Calculated properties

1. cobalt gallium germanide (Co3Ga2Ge2) (space group R-3m): PET-OMat-S (machine-learned potential) G_Hill 68.16 GPa, Young's modulus E in the Hill approximation 177.9 GPa, elastic modulus C11 251.4 GPa, elastic modulus C12 120.0 GPa, elastic modulus C13 96.70 GPa, elastic modulus C33 238.9 GPa
2. intermetallic VCu (space group Pm-3m): r2SCAN meta-GGA (remark: doubtful: the cell is unstable against strain in DFT) G_Hill 37.90 GPa, Young's modulus E in the Hill approximation 106.5 GPa, elastic modulus C11 196.7 GPa, elastic modulus C12 180.4 GPa, elastic modulus C44 90.94 GPa, Voigt-Reuss-Hill Poisson ratio ν_VRH 0.405
3. Mn5Co (space group P-62m): MEAM (force field) G_Hill 39.35 GPa, Young's modulus E in the Hill approximation 108.5 GPa, elastic modulus C11 207.5 GPa, elastic modulus C12 128.0 GPa, elastic modulus C13 109.2 GPa, elastic modulus C33 226.3 GPa
4. hafnium aluminum fluoride (HfAl2F8) (space group C2/m): r2SCAN meta-GGA G_Hill 20.83 GPa, Young's modulus E in the Hill approximation 55.84 GPa, Voigt-Reuss-Hill Poisson ratio ν_VRH 0.340, vL (polycrystal) 4.420 km/s, speed of sound (shear waves, polycrystal) 2.175 km/s
5. intermetallic TiPd7 (space group Fm-3m), at 3 GPa: GFN1-xTB (tight binding) G_Hill 42.27 GPa, Young's modulus E in the Hill approximation 116.5 GPa, elastic modulus C11 191.9 GPa, elastic modulus C12 143.9 GPa, elastic modulus C44 61.67 GPa, Voigt-Reuss-Hill Poisson ratio ν_VRH 0.379
6. indium gallium antimonide (In3GaSb4) (space group I212121): PET-OMat-S (machine-learned potential) G_Hill 19.31 GPa, Young's modulus E in the Hill approximation 49.57 GPa, largest normal-mode wavenumber at the simulation cell's Brillouin-zone center 190.0 cm⁻¹, energy relative to the P-4m2 ordering -2.834 meV atom⁻¹, Voigt-Reuss-Hill Poisson ratio ν_VRH 0.284, empirically predicted hardness HV 2.916 GPa
7. K2HgGeSe4 (space group I-42m): DFT (PBEsol) G_Hill 10.88 GPa, Young's modulus E in the Hill approximation 28.20 GPa, elastic modulus C11 38.43 GPa, elastic modulus C12 13.92 GPa, elastic modulus C13 9.66 GPa
8. magnesium cadmium beryllium telluride (MgCdBe2Te4) (space group P3m1): r2SCAN meta-GGA G_Hill 19.77 GPa, Young's modulus E in the Hill approximation 51.88 GPa, elastic modulus C11 71.48 GPa, elastic modulus C12 29.45 GPa, elastic modulus C13 27.33 GPa